Simulation summary

| compound | symmetry | case | functional | result |
|---|---|---|---|---|
| SrCa2F6 | - | (110)-oriented slab, parent-cubic {111} orientation, thickness of about 10 Å, with replacement of the outermost fluorine by bromine | PBE | VBM depth below vacuum 7.56 eV |
| In4Ga2P3SbAs2 | Cm | - | PBEsol | mass per unit volume 5.170 g/cm^3; average distance from each atom to its closest neighbor 2.496 Å; unit-cell parameter a 13.78 Å; lattice constant b 4.172 Å; lattice parameter c 11.88 Å; ∠(a, c) of the conventional cell 115.0 deg |